Simulation summary

AgAsF4 [#65]; PBEsol; effective mass of electrons: 0.87 m0
InGaAsSb [Pmm2]; LDA; formation enthalpy: -0.2 eV atom⁻¹
Ca2TiSnO6 [#99]; revPBE (remark: doubtful); effective mass of electrons: 0.71 m0
LaNbO4 [#115], at the lattice parameters of LuNbO4; PBE; effective mass of electrons: 0.80 m0
Sb4SSe2Te3, two-dimensional (2D) nanosheet; revPBE+D3(BJ) (remark: doubtful); CBM depth below vacuum: 4.2 eV
SnCuPF [P4/mmm]; PBE; cell parameter a: 3.977 Å; c lattice constant: 4.520 Å; mass per unit volume: 5.393 g/cc; nearest-neighbor distance averaged over all atoms: 2.260 Å
ZrVC2 [#123], (001) biaxial strain, ε = +3%; PBEsol; density of states at the Fermi energy: 0.487 states/eV per atom; mean magnitude of the group velocity on the Fermi surface: 3.967 10⁵ m/s; ΔE vs. the undeformed cell: 32.58 meV atom⁻¹; ⟨σ_∥⟩ (tension positive): 15.41 GPa
HfZr3O8 [#38], (001) biaxial strain, ε = -3%; PBE; ΔE vs. the undeformed cell: 37.73 meV atom⁻¹; ⟨σ_∥⟩ (tension positive): -17.93 GPa
W2Ag [#69], +1.5% [100] uniaxial strain, lateral dimensions fixed; PBE+SOC; electronic DOS in a window of about ±0.2 eV centered on the Fermi energy: 0.690 states/eV per atom; mean magnitude of the group velocity on the Fermi surface: 4.755 10⁵ m/s
GeSi5N8 [#6], (001) biaxial strain, ε = -3.6%; MACE-MPA-0+D3(BJ) (machine-learned potential); cell volume per atom: 10 Å³/atom
In4SbAs2P [#111]; r2SCAN (remark: doubtful: the gap is so narrow that the bands may be crossed or inverted); calculated direct band gap: 0.061 eV
SrCuGaP2 [I-4m2]; PBEsol (remark: doubtful); electronic DOS in a window of about ±0.2 eV centered on the Fermi energy: 0.064 states/eV per atom
ZrMo2O8, two-dimensional (2D) nanosheet; r2SCAN; VBM depth below vacuum: 9.2 eV
NbMo4 [Fmmm]; LAK; electronic DOS in a window of about ±0.2 eV centered on the Fermi energy: 0.484 states/eV per atom
InGa5N6 [#8]; LDA; cell volume per atom: 12 Å³/atom
Al4NP2Sb [#115]; PET-OMAD-S (machine-learned potential); formation enthalpy: -0.4 eV atom⁻¹